Calculations on Rb3AgSn4 (Pmmn) with r2SCAN+rVV10 yield a magnetic moment per atom of 0.00 μB per atom.
With r²SCAN, we obtain for Ru2Al2Si (I4/mmm) a magnetic moment per atom of 0.00 μB per atom.
With r²SCAN, we obtain for orthorhombic TaNi<sub>3</sub> a magnetic moment per atom of 0.00 μB per atom.
With r²SCAN, we obtain for RbTaO<sub>3</sub> (No. 160) a magnetic moment per atom of 0.00 μB per atom.
With r²SCAN, we obtain for SrPtO<sub>3</sub> (No. 63) a magnetic moment per atom of 0.00 μB per atom.
With r²SCAN, we obtain for HfS<sub>3</sub> (No. 11) a magnetic moment per atom of 0.00 μB per atom.
With r2SCAN+rVV10, we obtain for cubic GeSe a magnetic moment per atom of 0.00 μB per atom.
With LDA, we obtain for Mg<sub>2</sub>Cu (No. 62) a magnetic moment per atom of 0.00 μB per atom.
Calculations on Y2SnSbTe2 (P-4m2) with r²SCAN yield a magnetic moment per atom of 0.00 μB per atom.
Calculations on LaTiNbO<sub>6</sub> (No. 9) with r²SCAN yield a magnetic moment per atom of 0.00 μB per atom.
With r²SCAN, we obtain for InTi4N3 (P63/mmc) a magnetic moment per atom of 0.00 μB per atom.
Calculations on TiMoB<sub>4</sub> (No. 47) with r²SCAN yield a magnetic moment per atom of 0.00 μB per atom.
With r2SCAN+D4, we obtain for CuSbCl<sub>4</sub> (No. 88) a magnetic moment per atom of 0.00 μB per atom.
With r2SCAN+rVV10, we obtain for BaTaO<sub>3</sub> (No. 221) a magnetic moment per atom of 0.00 μB per atom.
With r2SCAN+rVV10, we obtain for Tl4SnTe3 (I4/mcm) a magnetic moment per atom of 0.00 μB per atom.
Calculations on K<sub>2</sub>PdBr<sub>3</sub>F (No. 38) with r²SCAN yield a magnetic moment per atom of 0.00 μB per atom.
With r²SCAN, we obtain for Mg<sub>8</sub>SiTe (No. 99) a magnetic moment per atom of 0.00 μB per atom.
With r²SCAN, we obtain for In<sub>2</sub>Sn<sub>17</sub> (No. 1) a magnetic moment per atom of 0.00 μB per atom.
With r²SCAN, we obtain for AgHg(CO<sub>3</sub>)F (No. 174) a magnetic moment per atom of 0.00 μB per atom.
With r2SCAN+rVV10, we obtain for K2HfSe3 (R-3) a magnetic moment per atom of 0.00 μB per atom.
Calculations on Li<sub>4</sub>FeAs<sub>2</sub> (No. 28) with r²SCAN yield a magnetic moment per atom of 0.00 μB per atom.
With r²SCAN, we obtain for MgIn<sub>2</sub>Br<sub>4</sub> (No. 227) a magnetic moment per atom of 0.00 μB per atom.
With r²SCAN, we obtain for Lu3Y2Ge3 (P63/mcm) a magnetic moment per atom of 0.00 μB per atom.
Calculations on RbPdBi (No. 198) with r2SCAN+rVV10 yield a magnetic moment per atom of 0.00 μB per atom.